Calculations on a defect pair of Ga incorporated on the Hf sublattice and Sr incorporated on the Hf sublattice in HfZrO4 [Pc] (ordered mixed crystal) with r2SCAN (remark: the host may rearrange around Ga_Hf–Sr_Hf(-1)) yield a metastable charge-state transition level (−1/−2) referenced to the VBM of 1.12 eV. Calculations on Si incorporated on the B sublattice in tetragonal NaBH4 [P4_2/nmc] with r²SCAN with HSE06 band edges (remark: further charges may be stable) yield a zero-phonon transition energy for hole capture by the q = -1 defect of 5.15 eV, a relaxation energy for hole capture in charge state -1 of 1.44 eV, a mean phonon energy Eph for capture of a hole by the -1 charge state of 93 meV, a lower bound on the electron–phonon coupling strength (Huang–Rhys S) for hole capture at defect charge -1 of 15.5, a classical nonradiative hole-trapping barrier (defect charge -1 before capture) of 2.40 eV and a PL band maximum ħω_max for radiative capture of a VBM hole in charge state -1 of 3.71 eV. Calculations on As migration by the interstitial mechanism in WS2 [P63/mmc] (bulk 2H, charge +1, unpaired electrons: 2) with HSE06 (remark: r2SCAN's barrier changed by -0.22 eV from the smaller supercell to the larger, so it may not be converged in the cell's size) yield a migration barrier within the (0 0 1) plane of 0.15 eV. With r²SCAN+rVV10, we obtain for a neutral Te monovacancy in stannite Cu2HgSiTe4 (μ_Te at the Te-rich limit) (remark: ends as Hg on Te's site beside a vacancy of Hg) an E_f of 1.86 eV. Calculations on a Ca antisite on the Sn site in Ca2SnO4 [Pbam] with r²SCAN with HSE06 band edges yield a charge-state transition level (−1/−2) referenced to the VBM of 2.11 eV and a charge-state transition level (−1/−2) under the CBM of 2.39 eV. Calculations on a dilute W solute in rock-salt TiC [Fm-3m] with r2SCAN (remark: it replaces Ti; with a chemical potential of -1.96 eV for the replaced atom) yield a dissolution energy from the elemental solute of -0.94 eV. Calculations on a (001)-oriented CaRuZn surface [Imma] (2 Zn termination above Ca) with r2SCAN yield a work function φ of 3.54 eV. With r2SCAN, we obtain for Br vacancy migration in LiBr (rock-salt, singly positive) a migration energy for a nearest-neighbour jump of 3.87 Å of 0.72 eV. Calculations on S on Cd's site in Cd4OS3 [Pmn21] (site 2a at 0 0.82 0.45) with HSE06 yield a charge-state transition level (+2/+1) referenced to the VBM of 0.85 eV, a charge-state transition level (+2/+1) under the CBM of 0.92 eV, a charge-state transition level (+1/0) referenced to the VBM of 0.89 eV and a donor ionization energy (+1/0) of 0.88 eV. With r²SCAN+rVV10, we obtain for the (111) surface of Y4CuTe2Se [P2/m] (ending in Y over Y and CuTe2Se) an outward relaxation of surface Y atoms relative to the slab center of -0.27 angstrom. With HSE06, we obtain for a defect pair of Ca incorporated on the Zr sublattice and La incorporated on the Zr sublattice in monoclinic ZrO2 (remark: shallow levels aren't counted) a minimum stable defect charge q of -3 e. Calculations on the (100) surface of Tm2OS2 [P21/c] (ending in S over Tm) with r2SCAN (remark: 4f levels left out) yield a height of occupied surface states above the valence-band maximum (VBM) of 0.56 eV and a directionally averaged tensile surface stress of 0.5 N/m. With HSE06, we obtain for a defect pair of Al incorporated on the Hf sublattice and Ta incorporated on the Hf sublattice in baddeleyite-type HfO2 (remark: the host may rearrange around Al_Hf–Ta_Hf(+2); the host may rearrange around Al_Hf(+1)) a pair binding energy (Fermi level at the host's own trapped hole's level, > 0 is attractive) of -0.07 eV. Calculations on a defect pair of N incorporated on the O sublattice and an interstitial Na atom in α-quartz SiO2 with r2SCAN yield a charge-state transition level (+1/0) referenced to the VBM of 1.74 eV. With HSE06, we obtain for the (010) surface of RbFeP2O7 [P21/c] (ending in half a plane of O over O, O, O, FePO, P, Rb, O, O, O, O, Rb, P, FePO, O, O, O and 2 O, from the bulk band edges) an ionization potential of 8.78 eV. With r2SCAN, we obtain for a (010)-oriented LaPdGe2 surface [Cmcm] (half a plane of La termination above Pd) a work function φ of 2.05 eV.